Computed values

RbKPb2Bi2 (space group Imm2) by r²SCAN+rVV10 -> plasma energy ħω_p 3.92 eV, r.m.s. Fermi speed 10.3 ×10⁵ m/s, bulk resistivity × electron mean free path 33.3 ×10⁻¹⁶ Ω m², lowest plasma frequency ωp 0.49 eV, largest principal value of ωp 4.86 eV, figure of merit ρλ along the optimal transport axis 22.3 ×10⁻¹⁶ Ω m²
La2Mg4RhPd (space group Amm2) by DFT-r2SCAN -> modulus of rigidity (G) 23.2 GPa, Young's modulus 61.0 GPa, Poisson's ratio ν 0.31, mass density 5.18 g/cm³, bulk modulus B 54.6 GPa, universal elastic anisotropy index 2.0
C6H10N8S2 (space group C2/c) by r²SCAN+rVV10 -> number of 3p electrons per sulfur atom in filled states 3.9, occupied S 3p band centre relative to the VBM -2.87 eV
SrZn2Al2 (space group I4/mmm) by DFT-r2SCAN -> mean imaginary part of the interband dielectric function from 800 to 2500 nm 17
Chevrel-phase Mo3S4 by DFT-r2SCAN -> volume-normalized absorption cross section of a small nanosphere in water (400–700 nm) 12 μm²/μm³, volume-normalized absorption cross section of a small nanosphere in water (700–1350 nm) 5.1 μm²/μm³
MnIr5 (space group Cm) by DFT-r2SCAN -> dNN(Ir–Ir) 2.67 angstrom, minimum manganese–iridium bond distance d_min 2.68 angstrom
Cd2FePuO6 (space group R-3) by r²SCAN+U -> number of 4d electrons per cadmium atom in filled states 9.9, occupied Cd 4d band centre relative to the VBM -7.13 eV, number of 3d electrons per iron atom in filled states 5.6, occupied Fe 3d band centre relative to the VBM -5.97 eV, number of 6d electrons per plutonium atom in filled states 1.7, occupied Pu 6d band centre relative to the VBM -3.71 eV
Ca3Pd2Zn2 (space group Pbcm) by DFT-r2SCAN -> average volume per atom 22.5 Å3/atom
LaCH (space group C2/m) by DFT-r2SCAN -> reflectance at a wavelength of 450 nm 10 %, reflectance at a wavelength of 550 nm 46 %, reflectance at a wavelength of 633 nm 50 %, reflectance at a wavelength of 650 nm 50 %
SrGa3Al9O19 (space group P6_3/mmc) by r²SCAN shifted to the HSE06 gap -> E_onset (direct absorption, α = 1/μm) 5.79 eV, calculated absorption edge offset above Eg 0.47 eV, E_onset (direct absorption, α = 10/μm) 7.01 eV, direct optical absorption coefficient α at λ = 589 nm 0.00 per μm, ideal solar cell efficiency for a 0.5 μm thick absorber with direct absorption only 0.0 %
AuCrGeS3 (space group Cmcm) by r²SCAN shifted to the HSE06 gap -> refractive index for 589 nm light polarised parallel to the a-axis 4.43, refractive index n along [010] at λ = 589 nm 4.71, index of refraction along c at a wavelength of 589 nm 4.36
AlNbO4 (space group I4_1md) by DFT-r2SCAN -> electron density-of-states effective mass 2.6 m_e, Nc at 300 K 1.1e+20 cm^-3, energy difference between the first and second conduction bands 0.39 eV, mh 1.8 m_e, hole DOS effective mass 1.7 m_e, 300 K effective density of valence-band states NV 5.8e+19 cm^-3